Computed values

* Ni₄Hf₃ [R3̄]: PET-OMat-S (machine-learned potential) modulus of rigidity (Hill average) 42.58 GPa, Hill-averaged Young's modulus 117.2 GPa, stiffness matrix element C11 212.3 GPa, stiffness matrix element C12 134.8 GPa, stiffness matrix element C13 119.6 GPa, stiffness matrix element C33 241.9 GPa
* ZnHgTe₂ [P6₃mc]: Stillinger-Weber (force field) modulus of rigidity (Hill average) 17.08 GPa, Hill-averaged Young's modulus 45.82 GPa, stiffness matrix element C11 77.63 GPa, stiffness matrix element C12 38.71 GPa, stiffness matrix element C13 32.90 GPa, stiffness matrix element C33 69.34 GPa
* GaLiBa₂O₄ [P4/mmm]: SevenNet-0 (machine-learned potential) modulus of rigidity (Hill average) 32.91 GPa, Hill-averaged Young's modulus 86.12 GPa, stiffness matrix element C11 127.1 GPa, stiffness matrix element C12 54.46 GPa, stiffness matrix element C13 49.30 GPa, stiffness matrix element C33 114.7 GPa
* AlAs [Pa3̄]: GGA-PBEsol modulus of rigidity (Hill average) 42.40 GPa, Hill-averaged Young's modulus 106.2 GPa, relative energy vs. the wurtzite polymorph 118.7 meV per atom, ν_VRH 0.253, Vickers hardness (empirical model) 6.403 GPa [experiment: AlAs (F-43m): shear modulus 44 GPa, Young's modulus 116 GPa, Poisson's ratio 0.27; AlAs (zincblende, F-43m): Vickers hardness 5 GPa]
* Li2PdH4 [I4/mmm]: PET-OMAD-S (machine-learned potential) modulus of rigidity (Hill average) 14.88 GPa, Hill-averaged Young's modulus 39.05 GPa, stiffness matrix element C11 94.57 GPa, stiffness matrix element C12 7.76 GPa, stiffness matrix element C13 9.73 GPa, stiffness matrix element C33 70.41 GPa
* HfTi3CN3 [Amm2]: PET-OMat-S (machine-learned potential) modulus of rigidity (Hill average) 160.7 GPa, Hill-averaged Young's modulus 397.9 GPa
* cubic PbZrO3 [Pm-3m]: LAK modulus of rigidity (Hill average) 83.88 GPa, Hill-averaged Young's modulus 214.9 GPa, stiffness matrix element C11 307.2 GPa, stiffness matrix element C12 92.03 GPa, stiffness matrix element C44 70.96 GPa [experiment: C11 180.3 GPa (cubic perovskite, single crystal, paraelectric phase, softened close to the antiferroelectric transition temperature, Brillouin light scattering), C44 62.6 GPa (cubic perovskite, single crystal, paraelectric phase, close to the antiferroelectric transition temperature, Brillouin light scattering)]
* AlAgPt₂Mo₁₂ [P2/m]: MACE-MPA-0 (machine-learned potential) modulus of rigidity (Hill average) 76.86 GPa, Hill-averaged Young's modulus 210.4 GPa, ν_VRH 0.369, polycrystalline longitudinal sound velocity 5.788 km/s, shear sound speed (polycrystalline) 2.638 km/s, Debye temperature derived from elastic moduli 353.1 K
* CsLiWO4 [F-43m]: SevenNet-l3i5 (machine-learned potential) modulus of rigidity (Hill average) 11.15 GPa, Hill-averaged Young's modulus 29.90 GPa, stiffness matrix element C11 38.84 GPa, stiffness matrix element C12 27.43 GPa, stiffness matrix element C44 17.42 GPa, ν_VRH 0.341
* wurtzite AlSb [P63mc]: GGA-PBE modulus of rigidity (Hill average) 28.18 GPa, Hill-averaged Young's modulus 71.04 GPa, stiffness matrix element C11 90.82 GPa, stiffness matrix element C12 33.09 GPa, stiffness matrix element C13 23.13 GPa [experiment: AlSb (F-43m): Young's modulus 83 GPa (polycrystal, 298 K); AlSb (zincblende, F-43m): shear modulus 31.1 GPa (isotropic polycrystal average)]
* La2ScAlO6 [Pm]: PET-OMat-S (machine-learned potential) modulus of rigidity (Hill average) 40.52 GPa, Hill-averaged Young's modulus 105.5 GPa, ν_VRH 0.302, polycrystalline longitudinal sound velocity 5.472 km/s, shear sound speed (polycrystalline) 2.915 km/s, Debye temperature derived from elastic moduli 388.7 K
* MnTiSr₂O₆ [P4/mmm]: MACE-MPA-0 (machine-learned potential) modulus of rigidity (Hill average) 93.13 GPa, Hill-averaged Young's modulus 229.5 GPa, stiffness matrix element C11 270.9 GPa, stiffness matrix element C12 83.37 GPa, stiffness matrix element C13 80.90 GPa, stiffness matrix element C33 253.6 GPa
* AgAl5 [P2/m]: MACE-MPA-0 (machine-learned potential) modulus of rigidity (Hill average) 21.89 GPa, Hill-averaged Young's modulus 60.30 GPa
* B2AsSb [P3m1]: PET-OMat-S+D3(BJ) (machine-learned potential) modulus of rigidity (Hill average) 96.87 GPa, Hill-averaged Young's modulus 227.2 GPa, stiffness matrix element C11 252.3 GPa, stiffness matrix element C12 58.07 GPa, stiffness matrix element C13 29.36 GPa, stiffness matrix element C33 303.8 GPa
* Tl₂Te₅ [I4/m]: GGA-PBEsol modulus of rigidity (Hill average) 10.19 GPa, Hill-averaged Young's modulus 25.88 GPa, stiffness matrix element C11 38.03 GPa, stiffness matrix element C12 5.51 GPa, stiffness matrix element C13 9.79 GPa, stiffness matrix element C33 44.18 GPa
* Sn₂Si [P3m1]: GGA-PBE (remark: doubtful) modulus of rigidity (Hill average) 15.50 GPa, Hill-averaged Young's modulus 41.88 GPa, stiffness matrix element C11 68.24 GPa, stiffness matrix element C12 49.01 GPa, stiffness matrix element C13 21.85 GPa, stiffness matrix element C33 98.76 GPa
* PdSi₄ [Ccce]: PET-OMAD-S (machine-learned potential) modulus of rigidity (Hill average) 52.19 GPa, Hill-averaged Young's modulus 138.0 GPa, highest zone-center phonon frequency of the computed cell 384.8 cm^-1, ν_VRH 0.322, polycrystalline longitudinal sound velocity 6.413 km/s, shear sound speed (polycrystalline) 3.287 km/s
* rock-salt GeSe [Fm3̄m]: GGA-PBEsol modulus of rigidity (Hill average) 49.45 GPa, Hill-averaged Young's modulus 119.0 GPa, stiffness matrix element C11 187.5 GPa, stiffness matrix element C12 6.24 GPa, stiffness matrix element C44 32.16 GPa, ν_VRH 0.203
* InSc₅N₆ [P2/m]: PET-OMAD-S (machine-learned potential) modulus of rigidity (Hill average) 135.7 GPa, Hill-averaged Young's modulus 331.3 GPa
* K2Te [Fm-3m]: DFT-LDA modulus of rigidity (Hill average) 7.48 GPa, Hill-averaged Young's modulus 19.55 GPa, stiffness matrix element C11 26.99 GPa, stiffness matrix element C12 11.78 GPa, stiffness matrix element C44 7.40 GPa
* Co₃Ti₃Ge₂Si [P6̄2m]: MACE-MPA-0 (machine-learned potential) modulus of rigidity (Hill average) 71.10 GPa, Hill-averaged Young's modulus 188.7 GPa, stiffness matrix element C11 256.7 GPa, stiffness matrix element C12 119.3 GPa, stiffness matrix element C13 162.7 GPa, stiffness matrix element C33 237.0 GPa
* Hf₂S₃Se [Imm2]: MACE-MPA-0 (machine-learned potential) modulus of rigidity (Hill average) 24.24 GPa, Hill-averaged Young's modulus 59.77 GPa, ν_VRH 0.233, polycrystalline longitudinal sound velocity 3.375 km/s, shear sound speed (polycrystalline) 1.992 km/s, Debye temperature derived from elastic moduli 227.5 K
* Ga₄PBi₂Sb [I4̄2m]: PET-OMAD-S (machine-learned potential) modulus of rigidity (Hill average) 24.62 GPa, Hill-averaged Young's modulus 63.35 GPa, stiffness matrix element C11 71.78 GPa, stiffness matrix element C12 38.70 GPa, stiffness matrix element C13 38.46 GPa, stiffness matrix element C33 70.79 GPa
* Hf₂LaNaO₆ [Fm3̄m], at 12 GPa: GGA-PBE modulus of rigidity (Hill average) 102.2 GPa, Hill-averaged Young's modulus 264.8 GPa, stiffness matrix element C11 450.1 GPa, stiffness matrix element C12 98.61 GPa, stiffness matrix element C44 69.95 GPa
* TaNbCN [P3m1]: PET-OMat-S (machine-learned potential) modulus of rigidity (Hill average) 41.43 GPa, Hill-averaged Young's modulus 116.8 GPa, stiffness matrix element C11 253.0 GPa, stiffness matrix element C12 176.9 GPa, stiffness matrix element C13 192.6 GPa, stiffness matrix element C33 337.0 GPa
* HfZn₂GeO₆ [R3]: MACE-MPA-0 (machine-learned potential) modulus of rigidity (Hill average) 85.59 GPa, Hill-averaged Young's modulus 218.9 GPa, stiffness matrix element C11 326.5 GPa, stiffness matrix element C12 136.6 GPa, stiffness matrix element C13 97.92 GPa, stiffness matrix element C33 211.8 GPa
* SnNbBa₂O₆ [P4/mmm]: MACE-MPA-0 (machine-learned potential) modulus of rigidity (Hill average) 69.27 GPa, Hill-averaged Young's modulus 151.8 GPa, stiffness matrix element C11 144.8 GPa, stiffness matrix element C12 2.73 GPa, stiffness matrix element C13 21.52 GPa, stiffness matrix element C33 190.9 GPa
* Al₆GaNAs₆ [Imm2]: PET-OMAD-S+D3(BJ) (machine-learned potential) modulus of rigidity (Hill average) 39.78 GPa, Hill-averaged Young's modulus 102.7 GPa, ν_VRH 0.291, Vickers hardness (empirical model) 6.006 GPa, polycrystalline longitudinal sound velocity 5.699 km/s, shear sound speed (polycrystalline) 3.096 km/s
* AlSc₂N₃ [Immm]: MACE-MPA-0 (machine-learned potential) modulus of rigidity (Hill average) 143.4 GPa, Hill-averaged Young's modulus 353.0 GPa
* Zn₅S₂Se₂Te [I4̄m2]: DFT-LDA modulus of rigidity (Hill average) 31.88 GPa, Hill-averaged Young's modulus 83.48 GPa, stiffness matrix element C11 125.7 GPa, stiffness matrix element C12 36.01 GPa, stiffness matrix element C13 59.31 GPa
* AlGa₃Sb₄ [P3m1]: GGA-PBE (remark: doubtful) modulus of rigidity (Hill average) 24.59 GPa, Hill-averaged Young's modulus 62.44 GPa, stiffness matrix element C11 80.24 GPa, stiffness matrix element C12 35.76 GPa, stiffness matrix element C13 18.75 GPa, stiffness matrix element C33 99.19 GPa
* PbFCl-type BiOBr: CHGNet 0.3.0+D3(BJ) (machine-learned potential) modulus of rigidity (Hill average) 13.62 GPa, Hill-averaged Young's modulus 35.08 GPa, stiffness matrix element C11 81.54 GPa, stiffness matrix element C12 44.42 GPa, stiffness matrix element C13 16.27 GPa, stiffness matrix element C33 17.85 GPa